DFT results

- P42/nmc ZrO2 containing 3.12 cation% Ge and non-compensating O vacancies on 1.56% of the O sublattice, unstressed, disorder represented by a single Zr31GeO63 quasirandom cell: DFT-LDA (remark: not checked against measurements) min(apc, bpc, cpc) 5.032 Å, second-longest pseudocubic lattice parameter 5.032 Å, longest pseudocubic lattice constant 5.099 Å
- the gas-phase dissociative electron attachment e⁻ + NMe3 → CH2NMe2 + H⁻, parent molecule: trimethylamine: CCSD(T)//ωB97X-D3(BJ) (remark: not checked against measurements) thermodynamic threshold (T = 0 K) 3.20 eV
- self-trapped holes (a peroxide at charge +2) in amorphous InGaZnO4 of low density (5.53 g/cm³), on atoms within a few Å of an O site at the top of the valence band, originally bonded to Ga at 1.82 Å, Zn at 2.03 Å, In at 2.05 Å, Fermi level at the conduction band minimum, against the perfect film: HSE06 hybrid DFT (remark: a learned potential made the glass; not checked against measurements, and a related check on crystals missed; one site in one model) defect formation energy, q = +2 3.06 eV
- a C vacancy near the interface of SiO2 on the polar faces of 4H-SiC, 3.8 Å into the 4H-SiC from interface 1, the Si face, (0001), of 4H-SiC against SiO2, at a site bonded to 4 Si: HSE06 hybrid DFT (remark: one site in one model; shallow levels aren't counted) lowest-formation-energy charge state with the Fermi level at the valence band edge of 4H-SiC 2 e, stable defect charge in the n-type limit (EF = E_CBM) of 4H-SiC -2 e
- pair of neutral Ne and S atoms in vacuum, different orbitals for different spins, lowest state found: scalar-relativistic r2SCAN ⟨S^2⟩ at 2.4 Å separation 2.01, ⟨S^2⟩ at 2.6 Å separation 2.01, ⟨S^2⟩ at 2.8 Å separation 2.01
- OH-terminated amorphous HfO2 (6.7 OH nm⁻²), tetrakis(dimethylamido)hafnium adsorbed on a full inhibitor layer of hexamethyldisilazane (bound by SiMe3(NHSiMe3) + H* → SiC3H9* + SiC3H11N; 2.5 per nm²), less one molecule per cell,, in-plane cell area 1.19 nm²: optB88-vdW//r2SCAN+rVV10 (remark: not checked against measurements; one patch of a glass that a learned potential made) energy change on adsorption of the intact molecule (negative if bound) -1.33 eV
- a-GaZnO (Ga:Zn = 1:2), Ga atom (bonded to 4 O; 2.59 Å from the defect) at an O vacancy (charge +2; the missing O was bonded to 1 Ga and 2 Zn; nearest metals Zn at 2.1 Å, Ga at 2.5 Å, Zn at 2.5 Å, Ga at 2.6 Å and Ga at 3.7 Å): HSE06 on r2SCAN geometries (remark: such values missed their lab check; a learned potential made the glass) gallium-71 quadrupolar coupling C_Q -13.3 MHz
- F-terminated Ge(100)-(2×1) (one F per dimer atom), etch step (*Ge)GeF3 + HF(g) → *GeH + GeF4(g) (HF breaking the last Ge-Ge back bond; once the site has reacted with 2 F2), A_cell = 1.28 nm²: r2SCAN+rVV10 Ge-F distance at the transition state (a bond that the reaction forms) 1.88 Å, Ge-H distance at the transition state (a bond that the reaction forms) 1.81 Å, fluorine–hydrogen separation in the transition state for the bond that breaks 1.21 Å, TS bond distance of the Ge–Ge bond cleaved in the reaction 2.89 Å, lower bound for the imaginary wavenumber at the transition state 940 cm-1
- ZrO2(-111) (monoclinic, hydroxylated, bridging OH at 4.5 nm⁻²), surface O atom (bonded to 3 Zr, and to Si of the adsorbate; 0.7 Å below the adsorbate-free surface's top heavy atom) beside reacted Si(nPr)Cl3 (split into C3H7Cl2Si (on O and Zr) and Cl (on Zr)), adsorbed at an areal density of 0.75/nm²: r2SCAN+rVV10 (remark: other products may be lower) distance from O to its nearest bonded Zr neighbour 2.34 Å, maximum bond distance r_max(O–Zr) 2.43 Å, oxygen–silicon bond distance to the adsorbate 1.74 Å
- gas-phase dissociation RhCp(NCMe)⁺ → Rh(NCMe)⁺ (rearranged) + Cp, NCMe: acetonitrile: ωB97M-V//ωB97X-D3(BJ) (remark: not checked against measurements) energy change on dissociation at 0 K 3.52 eV
- α-GeSe (space group Pnma), Sb on Se's site: r2SCAN+rVV10 Bader charge on Sb for defect charge state q = +1 0.07 e, Bader charge on Sb for defect charge state q = 0 -0.12 e, Bader charge on Sb for defect charge state q = -1 -0.24 e
- Ge_Mo in MoSi2(10-11) (hexagonal, Si termination, site depth 4.6 Å): r2SCAN+rVV10 on rescaled rev-vdW-DF2 geometries (remark: the same calculation in rev-vdW-DF2 missed its lab check on pure metals) E_sub (Ge replacing Mo, solid Ge and Mo as references) 5.05 eV
- Ru(CH3C(O)CHC(CH2)O)(acac)(CO)2 adsorbed on Ru(10-11), acac: acetylacetonate: rev-vdW-DF2 d_min(Ru_ads-Ru_surf) 2.66 Å, minimum bond length from adsorbed-species carbon to surface ruthenium 1.98 Å, minimum bond length from adsorbed-species oxygen to surface ruthenium 2.06 Å, d_max(C-C) within the adsorbate 1.51 Å, longest C–O bond in the adsorbed species 1.36 Å, longest Ru–O bond in the adsorbed species 2.27 Å
- Ti_6 on the (101) face of α-cristobalite SiO2, single silanol number 4.9 OH/nm², lowest-energy geometry found, no chemical reaction with the support: r2SCAN+rVV10 (remark: this method missed its lab check; may include a change of the surface itself; rests on an intact structure that is metastable against reacting with the surface) island binding energy per atom with respect to well-separated adatoms (> 0 if bound) 1.96 eV, energy cost of splitting off one atom as an isolated adatom 2.43 eV, E_f/atom, referenced to the bulk metal 1.97 eV, Eb = (E_slab + n E_atom − E_cluster/slab)/n 2.91 eV, fragmentation energy into adsorbed clusters of 4 and 2 atoms 2.57 eV, fragmentation energy into adsorbed clusters of 3 and 3 atoms 3.73 eV
- 4-layer stack of BN in Ab Bc Ca Bc stacking, stacking written from the bottom layer up, anion sites capitalized: r2SCAN+rVV10 (remark: not checked against measurements) layer-resolved CBM weight (layer 1, numbered bottom to top) 9 %, layer-resolved CBM weight (layer 2, numbered bottom to top) 29 %, layer-resolved CBM weight (layer 3, numbered bottom to top) 53 %, layer-resolved CBM weight (layer 4, numbered bottom to top) 9 %
- gas-phase reaction Ga(OtBu)3 + H2O → Ga(OH)(OtBu)2 + tBuOH: PBE0-D3(BJ) (remark: not checked against measurements) enthalpy of reaction at 298 K 4.6 kJ/mol, ΔS of reaction at T = 298 K and p = 1 bar 46 J/(mol K)
- bare AlN(10-10), band of the antisymmetric deformation of CH3 bonded to N (mixed with the umbrella of CH3 bonded to N; the lower in wavenumber of 2 such; 2 modes per cell) at the reacting site after the step SiMe3(NMe2) → SiMe3* + NMe2*, 0.9 nm² per periodic cell: r2SCAN+rVV10 (remark: the product may have lower forms) band composition (share of the assigned motion) 58 %
- otherwise H-covered Si(001)-2×1 with unrebonded SB steps, reaction PH2* + H* → PH* + H2(g) (elimination from an adsorbed fragment; the group's H leaves with the other site's H, and its P atom bonds to that site) at two neighbouring atoms of a step's edge (Si-PH2 and Si-H), 4.73 nm² cell: r2SCAN+rVV10 R(H-H) in the transition-state geometry, new bond 0.77 Å, TS distance between the P and Si atoms that become bonded 4.67 Å, transition-state interatomic distance of the P–H bond broken in the reaction 2.43 Å, transition-state interatomic distance of the Si–H bond broken in the reaction 2.41 Å, lower bound on ν‡ (imaginary mode, absolute value) 123 cm-1
- 2H AlCu3 martensite: r2SCAN+rVV10//rev-vdW-DF2 E_form -0.20 eV atom⁻¹ [measured: AlCu3 (phase not stated): formation enthalpy = -16.8 kcal/mol, or -0.182 eV/atom (298 K)]
- CoSi2 (space group Fm-3m, cubic), vacancy-assisted Li migration, substitutional on the Si site, paired with V_Si: optB86b-vdW on r2SCAN geometries (remark: not checked against measurements) Eb(solute–vacancy), with Eb > 0 for attraction 0.10 eV
- Cu (space group Fm-3m), Co on Cu's site next to a vacancy of Cu, in the lowest form on its migration path: RPBE site-projected magnetic moment at the solute, μ_solute 1.5 μB, change in total magnetic moment due to the defect 1.5 μB
- vacancy-compensated Pb-doped Pca2₁ Hf0.5Zr0.5O2, Pb on 9.38% of cation sites and vacancies on 4.69% of O sites, unstressed, disorder represented by a single Zr15Hf14Pb3O61 quasirandom cell: DFT-LDA (remark: not checked against measurements) mean optical dielectric constant 5.54
- polar orthorhombic (Pca21) ZrO2 with N on 6.25% of the anion sites and compensating vacancies on 3.12% of the O sites, cell and ions relaxed to zero stress, Zr32O58N4 cell, single-domain state, 1 along the long axis, 3 along P measured from the fluorite phase: r2SCAN meta-GGA (remark: not checked against measurements; the polar phase is strongly distorted; a more distorted form of the stress-free polar phase is lower) elastic stiffness constant C11 343 GPa, elastic stiffness constant C22 414 GPa, elastic stiffness constant C33 409 GPa, elastic stiffness constant C23 137 GPa, elastic stiffness constant C13 104 GPa, elastic stiffness constant C12 134 GPa
- dissociation of RuI(CO)4 into Ru(CO)4 and I in the gas phase: r2SCAN-D4//ωB97X-D3(BJ) (remark: not checked against measurements) ΔE_diss(0 K) 1.98 eV